Simulation summary

LDA run on Zr2CaSrO6 (P4/mmm) finished: cell volume per atom = 13.6 Å³ per atom
PBE run on Ge2SSe3 (C2) finished: unit-cell parameter a = 11.10 Å, unit cell dimension b = 6.075 Å, unit-cell parameter c = 5.953 Å, density = 4.002 g/cm³, mean nearest-neighbour (NN) spacing = 2.331 Å, cell angle beta (conventional cell) = 121.1 deg
PBEsol run on Cu3Au-type SnPt3 finished: mean density of states in a window of roughly ±0.2 eV centred on EF = 0.295 states/eV per atom, average Fermi velocity = 3.117 10⁵ m/s
PET-OMat-S (machine-learned potential) run on Pt6Si2Ge (P-6) finished: cell volume per atom = 15.2 Å³ per atom